* orthorhombic Fe6InPb5 [Imm2, no. 44]: HISS theoretical energy band gap 0.00 eV
* MoIr3 [P63/mmc]: DFT-PBEsol electrical resistivity at 300 K 13.6 μΩ cm
* cubic FeZn [Pm-3m, no. 221]: SevenNet-0 (machine-learned potential) (remark: doubtful: the cell is unstable against strain in DFT) elastic stiffness constant C11 83.50 GPa, elastic stiffness constant C12 100.4 GPa, elastic stiffness constant C44 75.75 GPa
* monoclinic Hf3Zn2CdGa6 [C2/m, no. 12]: r2SCAN+D3(BJ)-ATM formation energy from the elements -0.38 eV atom⁻¹